Relaxed structures from a DFT study of interstitial O near the interface of Al2O3 on Al0.25Ga0.75N(0001)

They can include metastable forms and reference structures, such as a clean host or a free molecule. Learned potentials proposed many of the starting structures, and made any amorphous part.

A periodic cell (Al71Ga56H4N75O80), relaxed in r2SCAN:
286
Lattice="11.4785 0 0 -0.4415 11.47 0 -0.3357 -0.4538 23.5157" pbc="T T T"
N 3.497 0.884 0.009
N 5.585 3.176 0.021
N 8.728 2.397 0.142
N 2.533 3.999 0.115
N 10.95 4.793 0.103
N 7.848 5.493 0.059
N 0.803 10.089 0.054
N 0.36 1.682 0.191
N 4.717 6.291 0.19
N 6.928 8.591 0.178
N 3.955 9.326 0.244
N 6.546 0.16 0.301
N 1.739 7.083 0.265
N 10.045 7.842 0.322
N 9.121 10.919 0.323
Al 5.186 1.456 0.707
Ga 2.187 2.177 0.713
Ga 10.479 3.006 0.741
Ga 7.355 3.718 0.678
Ga 4.331 4.465 0.747
Ga 2.569 10.617 0.744
Ga 1.219 5.258 0.788
Ga 9.575 5.998 0.804
Ga 6.545 6.762 0.772
Al 3.491 7.571 0.834
Ga 0.359 8.352 0.845
Al 5.672 9.834 0.849
Ga 10.962 11.339 0.801
Al 8.291 0.717 0.871
Ga 8.673 9.09 0.896
N 5.191 1.39 2.647
N 8.251 0.678 2.749
N 2.163 2.167 2.693
N 10.52 2.967 2.699
N 7.403 3.724 2.678
N 4.33 4.492 2.701
N 1.235 5.311 2.738
N 6.531 6.797 2.726
N 3.402 7.554 2.721
N 5.667 9.888 2.734
N 2.557 10.657 2.702
N 10.956 11.374 2.747
N 9.617 6.01 2.759
N 0.398 8.309 2.787
N 8.733 9.089 2.813
Al 6.515 0.177 3.324
Al 3.468 0.917 3.295
Ga 0.369 1.7 3.345
Ga 8.737 2.472 3.345
Ga 5.643 3.192 3.305
Ga 2.559 3.994 3.301
Ga 4.76 6.283 3.341
Ga 3.877 9.357 3.334
Ga 10.954 4.743 3.377
Ga 7.837 5.499 3.351
Al 1.686 7.046 3.365
Ga 10.075 7.803 3.378
Ga 6.958 8.576 3.397
Ga 0.814 10.116 3.391
Ga 9.172 10.889 3.389
N 6.545 0.162 5.223
N 3.456 0.865 5.197
N 2.56 4.005 5.239
N 0.332 1.73 5.327
N 8.783 2.468 5.303
N 5.646 3.213 5.265
N 10.932 4.695 5.341
N 7.82 5.54 5.306
N 4.808 6.316 5.296
N 1.67 7.038 5.264
N 10.045 7.831 5.33
N 7.001 8.557 5.347
N 3.852 9.376 5.286
N 0.834 10.131 5.342
N 9.191 10.835 5.346
Ga 2.161 2.191 5.792
Ga 8.298 0.672 5.921
Ga 5.212 1.418 5.878
Ga 7.414 3.731 5.908
Ga 4.326 4.514 5.886
Ga 1.231 5.253 5.937
Ga 9.614 6.018 5.922
Al 6.54 6.803 5.903
Ga 3.438 7.573 5.908
Ga 0.356 8.327 5.936
Al 8.745 9.078 5.922
Ga 5.643 9.858 5.905
Al 2.568 10.623 5.906
Ga -0.074 -0.076 5.968
Al 10.494 2.952 5.959
N 2.59 2.251 7.673
N 5.267 1.422 7.828
N 4.303 4.551 7.827
N 6.552 6.811 7.791
N 8.756 9.072 7.819
N 2.58 10.572 7.811
N -0.071 -0.066 7.935
N 8.306 0.685 7.886
N 10.374 2.903 7.863
N 7.405 3.713 7.862
N 1.258 5.232 7.909
N 9.627 6 7.866
N 3.439 7.614 7.862
N 0.352 8.322 7.887
N 5.592 9.858 7.857
Ga 5.607 3.243 8.43
Ga 4.783 6.317 8.419
Ga 6.967 8.604 8.44
Ga 6.544 0.16 8.504
Ga 3.554 0.827 8.495
Al 8.663 2.455 8.47
Al 2.612 4.011 8.495
Ga 10.914 4.693 8.507
Ga 7.845 5.521 8.468
Ga 1.681 7.05 8.499
Ga 10.067 7.776 8.508
Al 3.865 9.351 8.467
Ga 9.173 10.833 8.505
O 1.457 2.524 8.572
Ga 0.815 10.096 8.552
Al -0.016 1.615 8.712
N 4.77 6.286 10.341
N 3.344 0.888 10.444
N 8.736 2.456 10.36
N 5.587 3.27 10.372
N 2.678 4.004 10.419
N 7.808 5.531 10.421
N 6.927 8.689 10.375
N 3.843 9.412 10.366
N 6.442 0.196 10.467
N 10.871 4.672 10.486
N 1.686 7.024 10.479
N 10.057 7.747 10.458
N 0.831 10.044 10.517
N 9.185 10.857 10.45
N 0.171 1.628 10.626
Ga 7.379 3.716 10.927
Ga 1.234 5.192 10.898
Ga 5.102 1.517 11.025
Ga 2.023 2.23 10.99
Al 4.385 4.571 11.004
Ga 6.5 6.861 10.966
Ga 3.486 7.594 10.977
Ga 8.732 9.083 11.009
Al 5.583 9.9 10.993
Ga 8.257 0.667 11.079
Al 10.394 2.936 11.113
Al 2.537 10.6 11.108
Ga 9.537 5.998 11.18
Ga 0.334 8.247 11.151
Ga -0.548 11.248 11.245
H 8.304 0.657 12.612
O 1.145 4.984 12.729
O 6.589 7.338 12.733
O 5.328 9.901 12.733
O 4.727 2.017 12.844
O 7.324 3.367 12.76
O 4.75 4.768 12.763
O 3.862 7.477 12.783
O 9.057 8.948 12.831
O 10.369 3.002 12.92
O 2.583 10.788 12.902
O 1.856 2.415 12.964
O 8.997 6.1 13.017
O -0.261 10.691 13.022
O 0.228 7.866 13.054
Al 5.68 3.381 13.634
Al 8.146 7.636 13.565
Al 0.515 3.544 13.668
Al 5.313 8.29 13.702
Al 8.729 2.86 13.788
Al 3.983 6.032 13.809
Al 0.831 6.366 13.791
Al 4.158 10.735 13.833
Al 3.3 2.161 13.966
Al 10.561 9.167 13.969
Al 1.135 11.146 14.196
O 8.681 1.274 14.632
O -0.37 5.364 14.619
O 2.4 6.164 14.662
O 5.541 0.399 14.818
O 4.138 3.524 14.841
Al 9.332 5.704 14.808
O 6.958 8.559 14.762
O 5.094 6.774 14.926
O 4.231 9.305 14.868
O 3.092 0.687 14.991
O 9.599 7.603 14.995
O 0.434 0.8 15.058
O 6.693 2.91 15.088
O 9.024 3.955 15.087
O 0.755 9.643 15.136
O 9.468 10.187 15.132
Al 10.162 0.441 15.262
Al 7.039 1.079 15.445
O 0.861 3.352 15.403
O 7.519 5.853 15.53
Al 7.993 9.543 15.855
Al 6.503 7.233 16.017
Al 7.493 4.141 16.196
Al -0.118 4.741 16.337
Al 4.502 0.756 16.354
Al 2.351 6.348 16.431
O 7.255 11.009 16.42
Al 0.55 1.926 16.554
Al 4.343 3.86 16.583
Al 4.025 9.029 16.559
O 2.513 8.096 16.745
O 10.306 1.278 16.785
O 9.741 5.698 16.833
Al 0.992 9.114 16.786
O 0.739 6.134 16.903
Al 9.644 7.478 16.919
O 6.141 1.344 17.042
O 7.982 8.169 16.99
O 3.806 2.267 17.132
O 5.924 4.421 17.229
O 5.307 7.95 17.226
O 3.269 5.114 17.293
O 10.808 8.779 17.308
O 3.947 10.662 17.297
O -0.213 3.408 17.551
O 8.482 3.703 17.681
Al 7.152 0.297 17.942
O 1.504 1.321 17.993
Al 9.606 2.385 17.955
O 1.573 9.81 18.369
Al 9.076 5.25 18.564
O 8.48 1.11 18.656
Al 3.269 2.236 18.815
O 9.724 7.127 18.878
Al 5.067 7.582 18.947
Al 10.271 9.202 18.985
Al 1.517 -0.083 19.103
Al 5.888 4.545 19.053
O 5.894 10.708 19.093
O 2.103 3.591 19.208
Al 2.923 5.22 19.242
O 8.676 10.022 19.203
Al 4.079 10.571 19.214
O -0.635 10.918 19.187
Al 0.276 3.36 19.333
O 4.647 5.918 19.307
O 3.744 8.731 19.267
O 1.69 6.562 19.364
O 3.396 0.528 19.47
O 10.554 2.059 19.483
O 4.788 3.188 19.525
O 10.642 4.843 19.499
Al 1.949 8.366 19.527
Al 9.843 0.388 19.56
O 7.523 5.131 19.572
Al -0.177 6.574 19.692
Al 7.104 9.604 19.718
O 6.501 8.007 19.8
O 0.125 8.429 19.955
O 1.58 -0.344 21.02
O 6.712 1.984 21.207
O 0.543 3.519 21.215
O 3.039 5.036 21.17
O 3.983 10.531 21.188
O 9.291 0.522 21.288
O 2.05 8.587 21.346
O 3.401 2.202 21.423
Al 5.226 2.846 21.413
O 5.791 4.672 21.413
Al 3.181 0.376 21.544
O 8.928 3.763 21.462
Al 7.587 5.044 21.508
O 10.822 6.286 21.457
O 7.229 9.675 21.491
O 8.019 6.839 21.6
O 4.824 7.556 21.587
O 10.015 9.192 21.61
Al 0.472 9.515 21.622
Al 2.235 3.552 21.748
Al 10.588 4.462 21.701
Al 6.626 7.988 21.748
Al 8.33 2.033 21.759
Al 4.467 5.81 21.838
Al 3.674 8.921 21.896
Al 9.629 7.454 22.01
Al 8.744 10.39 22.021
H 0.018 1.204 22.685
H 6.243 -0.316 22.791
H 1.367 6.656 22.76

A periodic cell (Al71Ga56H4N75O80), relaxed in r2SCAN:
286
Lattice="11.4785 0 0 -0.4415 11.47 0 -0.3357 -0.4538 23.5157" pbc="T T T"
N 3.486 0.876 0.01
N 5.57 3.171 0.03
N 0.795 10.076 0.049
N 8.711 2.39 0.14
N 2.522 3.99 0.12
N 10.944 4.79 0.106
N 7.838 5.485 0.063
N 0.347 1.673 0.187
N 4.706 6.279 0.2
N 6.915 8.583 0.178
N 3.944 9.316 0.246
N 6.53 0.154 0.304
N 1.73 7.068 0.273
N 10.036 7.834 0.322
N 9.104 10.911 0.317
Al 5.171 1.45 0.717
Ga 2.174 2.168 0.717
Ga 10.463 3.001 0.733
Ga 7.34 3.711 0.685
Ga 2.559 10.608 0.746
Ga 4.315 4.453 0.766
Ga 1.213 5.243 0.804
Ga 9.565 5.99 0.807
Ga 6.534 6.753 0.777
Al 3.481 7.561 0.84
Ga 0.35 8.339 0.847
Ga 10.948 11.323 0.786
Al 8.276 0.71 0.87
Ga 8.66 9.081 0.892
Al 5.66 9.827 0.851
N 8.232 0.672 2.748
N 5.169 1.383 2.658
N 2.141 2.148 2.694
N 10.495 2.966 2.682
N 7.382 3.715 2.686
N 4.303 4.476 2.726
N 6.516 6.785 2.731
N 3.39 7.542 2.726
N 5.655 9.881 2.736
N 2.545 10.645 2.703
N 10.936 11.344 2.724
N 1.232 5.288 2.758
N 9.604 5.999 2.761
N 0.388 8.289 2.789
N 8.717 9.074 2.807
Al 6.496 0.172 3.332
Al 3.445 0.905 3.308
Ga 0.331 1.677 3.306
Ga 8.721 2.465 3.347
Ga 5.624 3.181 3.325
Ga 2.538 3.958 3.347
Ga 3.866 9.346 3.336
Ga 10.943 4.732 3.377
Ga 7.824 5.489 3.356
Ga 4.745 6.269 3.351
Al 1.678 7.029 3.374
Ga 10.062 7.793 3.376
Ga 6.944 8.567 3.396
Ga 0.801 10.101 3.384
Ga 9.151 10.876 3.379
N 6.518 0.164 5.231
N 3.423 0.848 5.213
N 0.248 1.688 5.244
N 8.767 2.467 5.309
N 5.628 3.203 5.289
N 2.528 3.928 5.309
N 10.927 4.689 5.343
N 7.81 5.531 5.311
N 4.796 6.299 5.304
N 1.667 7.015 5.276
N 10.033 7.822 5.329
N 6.987 8.55 5.344
N 3.846 9.361 5.285
N 0.82 10.113 5.332
N 9.154 10.818 5.329
Ga 2.054 2.089 5.819
Ga 11.366 -0.105 5.943
Ga 8.278 0.667 5.916
Ga 5.17 1.413 5.9
Al 10.492 2.94 5.934
Ga 7.402 3.723 5.919
Ga 4.306 4.496 5.916
Ga 9.606 6.01 5.921
Al 6.534 6.798 5.902
Ga 3.436 7.562 5.915
Ga 0.345 8.311 5.928
Al 8.73 9.069 5.921
Ga 5.634 9.854 5.907
Al 2.555 10.595 5.913
Ga 1.226 5.229 5.954
N 1.863 1.689 7.733
N 4.401 4.648 7.849
N 6.598 6.842 7.79
N 8.763 9.084 7.818
N 2.59 10.497 7.807
N -0.107 -0.106 7.904
N 8.297 0.699 7.881
N 5.193 1.408 7.851
O 2.873 2.756 7.917
N 10.487 2.904 7.857
N 7.435 3.696 7.874
N 1.255 5.274 7.941
N 9.633 6.001 7.866
N 3.452 7.612 7.874
N 0.339 8.32 7.879
N 5.604 9.862 7.862
Ga 5.608 3.234 8.434
Ga 4.852 6.389 8.436
Ga 6.992 8.63 8.445
Ga 6.525 0.18 8.499
Ga 3.448 0.789 8.499
Al 8.735 2.45 8.46
Ga 10.92 4.715 8.516
Ga 7.853 5.517 8.468
Ga 1.679 7.107 8.515
Ga 10.061 7.785 8.507
Al 3.885 9.345 8.476
Ga 0.808 10.095 8.521
Ga 9.174 10.855 8.499
Al 0.21 1.616 8.568
Al 2.718 4.317 8.589
N 8.78 2.474 10.348
N 5.601 3.287 10.378
N 7.819 5.543 10.421
N 4.792 6.318 10.357
N 6.954 8.714 10.383
N 3.868 9.429 10.376
N 6.467 0.214 10.467
N 3.366 0.906 10.457
N 0.298 1.701 10.495
N 2.669 4.071 10.453
N 10.881 4.708 10.489
N 1.699 7.063 10.494
N 10.068 7.768 10.459
N 0.854 10.063 10.496
N 9.219 10.893 10.451
Ga 7.407 3.721 10.916
Ga 1.219 5.248 10.932
Ga 5.126 1.528 11.018
Ga 2.095 2.268 11.026
Al 4.42 4.601 11.021
Ga 6.528 6.885 10.977
Ga 3.505 7.62 10.996
Ga 8.758 9.118 11.012
Al 5.607 9.919 10.999
Ga 8.284 0.693 11.07
Al 10.454 2.946 11.056
Al 2.556 10.614 11.11
Ga -0.056 -0.175 11.189
Ga 9.542 6.02 11.182
Ga 0.34 8.282 11.155
H 8.323 0.7 12.604
O 1.149 5.009 12.749
O 6.611 7.355 12.742
O 5.349 9.912 12.739
O 4.736 2.038 12.842
O 7.342 3.369 12.752
O 4.773 4.789 12.774
O 3.875 7.49 12.798
O 9.077 8.971 12.833
O 10.409 2.983 12.879
O 2.599 10.797 12.904
O 1.877 2.439 12.965
O 9.009 6.116 13.015
O -0.238 10.735 12.991
O 0.237 7.89 13.06
Al 5.698 3.393 13.632
Al 8.168 7.658 13.572
Al 0.522 3.561 13.67
Al 5.331 8.3 13.71
Al 8.762 2.855 13.755
Al 3.993 6.045 13.823
Al 0.831 6.39 13.811
Al 4.174 10.74 13.832
Al 3.319 2.178 13.975
Al 10.581 9.206 13.956
Al 1.147 11.171 14.189
O 8.689 1.286 14.629
O -0.37 5.372 14.621
O 2.407 6.18 14.67
O 5.543 0.412 14.817
O 4.142 3.546 14.842
Al 9.33 5.707 14.805
O 6.97 8.571 14.768
O 5.108 6.786 14.933
O 4.245 9.315 14.871
O 3.093 0.705 14.992
O 9.595 7.607 14.997
O 0.438 0.818 15.051
O 6.688 2.917 15.091
O 9.028 3.956 15.061
O 0.754 9.666 15.127
O 9.481 10.201 15.126
Al 10.168 0.454 15.261
Al 7.045 1.091 15.443
O 0.865 3.363 15.403
O 7.524 5.855 15.534
Al 8.009 9.552 15.857
Al 6.515 7.242 16.023
Al 7.497 4.141 16.189
Al -0.117 4.748 16.34
Al 4.508 0.763 16.356
Al 2.352 6.359 16.439
O 7.266 11.019 16.417
Al 0.556 1.935 16.554
Al 4.347 3.869 16.586
Al 4.03 9.036 16.561
O 2.513 8.109 16.739
O 10.313 1.282 16.786
O 9.742 5.697 16.831
Al 0.991 9.127 16.779
O 0.736 6.149 16.897
Al 9.648 7.479 16.917
O 6.146 1.347 17.043
O 7.988 8.176 16.993
O 3.809 2.274 17.13
O 5.927 4.424 17.231
O 5.311 7.955 17.229
O 3.267 5.119 17.295
O 10.808 8.785 17.303
O 3.947 10.669 17.297
O -0.208 3.412 17.551
O 8.486 3.703 17.671
Al 7.155 0.298 17.941
O 1.509 1.322 17.991
Al 9.608 2.386 17.955
O 1.571 9.813 18.367
Al 9.073 5.249 18.562
O 8.482 1.113 18.656
Al 3.264 2.236 18.812
O 9.724 7.129 18.873
Al 5.063 7.58 18.947
Al 10.269 9.203 18.982
Al 1.515 -0.082 19.104
Al 5.885 4.544 19.055
O 5.894 10.706 19.09
O 2.099 3.592 19.206
Al 2.921 5.218 19.247
O 8.673 10.023 19.203
Al 4.078 10.573 19.216
O -0.638 10.92 19.184
Al 0.274 3.364 19.336
O 4.643 5.917 19.307
O 3.741 8.732 19.262
O 1.688 6.562 19.361
O 3.394 0.529 19.472
O 10.556 2.06 19.482
O 4.78 3.189 19.526
O 10.638 4.844 19.496
Al 1.946 8.367 19.524
Al 9.842 0.389 19.562
O 7.522 5.124 19.573
Al -0.18 6.575 19.692
Al 7.1 9.598 19.716
O 6.496 8.002 19.801
O 0.122 8.43 19.952
O 1.576 -0.348 21.019
O 6.701 1.984 21.206
O 0.539 3.522 21.216
O 3.034 5.032 21.174
O 3.978 10.526 21.189
O 9.283 0.52 21.286
O 2.046 8.583 21.343
O 3.394 2.199 21.426
Al 5.215 2.844 21.415
O 5.785 4.67 21.415
Al 3.175 0.372 21.548
O 8.924 3.759 21.465
Al 7.581 5.038 21.512
O 10.817 6.285 21.456
O 7.219 9.67 21.488
O 8.012 6.833 21.602
O 4.816 7.549 21.589
O 10.007 9.188 21.606
Al 0.468 9.508 21.619
Al 10.583 4.461 21.707
Al 6.618 7.983 21.749
Al 8.319 2.029 21.76
Al 2.229 3.549 21.756
Al 4.46 5.804 21.849
Al 3.667 8.915 21.899
Al 9.622 7.451 22.011
Al 8.733 10.386 22.016
H 0.01 1.199 22.68
H 6.223 -0.32 22.794
H 1.357 6.634 22.768

A periodic cell (Al71Ga56H4N75O80, charge +1, net moment 1 μB), relaxed in r2SCAN:
286
Lattice="11.4785 0 0 -0.4415 11.47 0 -0.3357 -0.4538 23.5157" pbc="T T T"
N 3.492 0.893 0.016
N 5.584 3.182 0.027
N 8.721 2.404 0.143
N 2.53 4.009 0.12
N 10.941 4.803 0.095
N 7.842 5.5 0.063
N 0.799 10.098 0.053
N 0.356 1.691 0.197
N 4.715 6.302 0.186
N 6.922 8.601 0.182
N 3.95 9.336 0.247
N 6.54 0.169 0.308
N 1.735 7.097 0.258
N 10.039 7.85 0.324
N 9.113 10.927 0.327
Al 5.182 1.464 0.708
Ga 2.183 2.187 0.709
Ga 10.469 3.018 0.728
Ga 7.351 3.725 0.677
Ga 4.336 4.476 0.734
Ga 2.564 10.624 0.741
Ga 1.209 5.274 0.766
Ga 9.569 6.007 0.799
Ga 6.541 6.771 0.767
Al 3.488 7.581 0.827
Ga 0.352 8.362 0.84
Al 5.667 9.844 0.85
Ga 10.954 11.342 0.789
Al 8.284 0.727 0.874
Ga 8.666 9.098 0.893
N 5.18 1.399 2.657
N 2.154 2.184 2.712
N 10.506 2.983 2.69
N 7.399 3.731 2.685
N 4.34 4.509 2.693
N 1.222 5.335 2.721
N 6.529 6.809 2.726
N 3.397 7.567 2.718
N 5.66 9.902 2.741
N 2.548 10.667 2.706
N 10.943 11.374 2.738
N 8.24 0.691 2.759
N 9.61 6.02 2.759
N 0.388 8.322 2.785
N 8.724 9.098 2.813
Ga 2.56 4.042 3.245
Al 6.505 0.19 3.334
Al 3.462 0.92 3.285
Ga 0.335 1.7 3.304
Ga 8.732 2.483 3.349
Ga 5.64 3.199 3.302
Ga 7.831 5.509 3.347
Ga 4.76 6.302 3.329
Ga 3.87 9.368 3.332
Ga 10.947 4.756 3.364
Al 1.679 7.066 3.354
Ga 10.066 7.812 3.371
Ga 6.951 8.588 3.393
Ga 0.805 10.125 3.386
Ga 9.159 10.895 3.384
N 6.516 0.186 5.243
N 3.416 0.888 5.222
N 2.568 4.071 5.194
N 0.314 1.726 5.294
N 8.792 2.479 5.319
N 5.642 3.214 5.274
N 10.934 4.703 5.338
N 7.813 5.545 5.307
N 4.807 6.338 5.29
N 1.663 7.062 5.257
N 10.034 7.838 5.329
N 6.99 8.572 5.348
N 3.84 9.396 5.289
N 0.822 10.14 5.342
N 9.173 10.845 5.344
Ga 2.128 2.257 5.556
Ga 8.284 0.682 5.92
Ga 5.173 1.435 5.9
Ga 7.416 3.736 5.91
Ga 4.343 4.537 5.854
Ga 1.218 5.289 5.919
Ga 9.606 6.025 5.914
Al 6.54 6.817 5.896
Ga 3.432 7.589 5.899
Ga 0.34 8.338 5.928
Al 8.733 9.085 5.919
Ga 5.633 9.87 5.909
Al 2.548 10.624 5.92
Ga 11.386 -0.081 5.961
Al 10.513 2.959 5.953
O 2.236 2.766 7.459
N 4.329 4.557 7.806
N 6.556 6.815 7.787
N 8.739 9.07 7.819
N 2.569 10.522 7.826
N 11.362 -0.111 7.928
N 8.278 0.701 7.888
N 5.136 1.435 7.862
N 10.496 2.886 7.879
N 7.424 3.693 7.869
N 1.232 5.303 7.908
N 9.618 5.994 7.861
N 3.438 7.604 7.858
N 0.327 8.325 7.881
N 5.583 9.87 7.865
N 1.924 1.728 8.291
Ga 5.615 3.234 8.445
Ga 4.802 6.335 8.414
Ga 6.961 8.611 8.445
Ga 6.509 0.182 8.511
Al 8.719 2.45 8.471
Al 2.642 4.235 8.472
Ga 10.909 4.717 8.517
Ga 7.84 5.517 8.469
Ga 1.667 7.104 8.511
Ga 10.048 7.776 8.509
Al 3.87 9.327 8.478
Ga 9.141 10.831 8.509
Ga 3.528 0.708 8.637
Ga 0.788 10.076 8.558
Al 0.091 1.566 8.696
N 2.638 3.96 10.339
N 4.764 6.266 10.333
N 8.765 2.456 10.356
N 5.592 3.254 10.38
N 7.806 5.525 10.419
N 6.928 8.682 10.38
N 3.85 9.393 10.377
N 6.456 0.192 10.473
N 10.869 4.68 10.487
N 1.689 7.022 10.483
N 10.055 7.744 10.457
N 0.84 10.034 10.523
N 9.196 10.859 10.456
N 3.39 0.842 10.569
N 0.241 1.643 10.59
Ga 7.394 3.709 10.928
Ga 1.22 5.195 10.898
Al 4.382 4.549 10.991
Ga 6.499 6.851 10.973
Ga 3.492 7.578 10.992
Ga 8.733 9.083 11.02
Al 5.59 9.892 11.005
Ga 8.273 0.669 11.081
Ga 5.142 1.504 11.084
Ga 2.066 2.199 11.068
Al 10.424 2.933 11.1
Ga 9.53 6 11.188
Ga 0.328 8.239 11.164
Al 2.545 10.55 11.17
Ga -0.532 11.24 11.245
H 8.308 0.674 12.613
O 4.733 4.756 12.743
O 1.184 4.992 12.721
O 6.597 7.328 12.735
O 5.329 9.893 12.742
O 7.33 3.362 12.758
O 3.871 7.462 12.79
O 9.063 8.939 12.835
O 4.735 2.028 12.876
O 10.389 2.991 12.905
O 1.874 2.439 12.978
O 9.004 6.09 13.017
O -0.255 10.695 13.022
O 2.578 10.736 12.953
O 0.234 7.86 13.055
Al 5.689 3.393 13.646
Al 8.153 7.626 13.575
Al 0.506 3.579 13.689
Al 5.322 8.274 13.715
Al 8.741 2.848 13.781
Al 3.988 6.014 13.817
Al 0.847 6.368 13.798
Al 4.167 10.716 13.859
Al 3.306 2.18 14.006
Al 10.565 9.161 13.984
Al 1.138 11.136 14.217
O 8.684 1.266 14.629
O -0.352 5.322 14.59
O 2.409 6.163 14.667
O 5.543 0.393 14.828
O 4.145 3.562 14.848
Al 9.344 5.69 14.812
O 6.966 8.548 14.765
O 5.108 6.753 14.926
O 4.251 9.287 14.886
O 3.092 0.697 15.005
O 9.622 7.59 14.99
O 0.437 0.793 15.066
O 6.697 2.91 15.091
O 9.033 3.942 15.08
O 0.745 9.629 15.139
O 9.467 10.182 15.135
Al 10.164 0.435 15.272
O 0.885 3.346 15.411
Al 7.043 1.077 15.45
O 7.532 5.847 15.52
Al 7.992 9.54 15.863
Al 6.512 7.221 16.025
Al 7.501 4.138 16.197
Al -0.105 4.738 16.341
Al 4.51 0.759 16.366
Al 2.359 6.357 16.436
O 7.259 11.008 16.427
Al 0.557 1.924 16.56
Al 4.35 3.876 16.596
Al 4.034 9.03 16.579
O 10.31 1.284 16.787
O 9.755 5.687 16.817
O 2.52 8.101 16.752
Al 0.992 9.106 16.791
O 0.735 6.156 16.867
Al 9.656 7.469 16.92
O 6.148 1.348 17.047
O 7.991 8.156 16.986
O 3.813 2.277 17.128
O 5.932 4.435 17.232
O 5.314 7.94 17.231
O 3.266 5.121 17.304
O 10.806 8.78 17.311
O 3.952 10.666 17.305
O -0.203 3.411 17.555
O 8.487 3.707 17.681
Al 7.156 0.3 17.949
O 1.516 1.326 17.997
Al 9.609 2.388 17.959
O 1.571 9.811 18.371
Al 9.079 5.25 18.566
O 8.484 1.115 18.66
Al 3.262 2.237 18.809
O 9.726 7.109 18.866
Al 5.07 7.583 18.955
Al 10.275 9.216 18.981
Al 1.521 -0.08 19.106
Al 5.889 4.55 19.059
O 5.897 10.711 19.098
O 2.103 3.593 19.216
Al 2.921 5.224 19.248
O 8.678 10.025 19.205
Al 4.083 10.576 19.223
O -0.632 10.926 19.186
Al 0.28 3.359 19.34
O 4.646 5.922 19.32
O 3.745 8.735 19.267
O 1.683 6.565 19.356
O 3.398 0.533 19.475
O 10.558 2.062 19.485
O 4.785 3.193 19.524
O 10.643 4.839 19.51
Al 1.947 8.368 19.527
Al 9.845 0.394 19.566
O 7.525 5.134 19.575
Al -0.181 6.577 19.697
Al 7.106 9.607 19.722
O 6.504 8.011 19.805
O 0.118 8.433 19.956
O 1.58 -0.339 21.022
O 6.704 1.98 21.209
O 0.541 3.518 21.223
O 3.033 5.044 21.175
O 3.982 10.538 21.194
O 9.291 0.528 21.292
O 2.047 8.59 21.346
O 3.401 2.208 21.431
Al 5.222 2.849 21.403
O 5.79 4.673 21.414
Al 3.18 0.383 21.543
O 8.92 3.764 21.463
Al 7.585 5.049 21.506
O 10.817 6.293 21.459
O 7.226 9.681 21.495
O 8.015 6.844 21.606
O 4.822 7.565 21.589
O 10.013 9.2 21.616
Al 0.468 9.52 21.619
Al 2.233 3.557 21.747
Al 10.581 4.466 21.687
Al 6.623 7.996 21.75
Al 8.323 2.035 21.757
Al 4.467 5.818 21.83
Al 3.671 8.927 21.896
Al 9.625 7.462 22.011
Al 8.739 10.397 22.022
H 0.019 1.215 22.69
H 6.239 -0.305 22.797
H 1.366 6.678 22.753
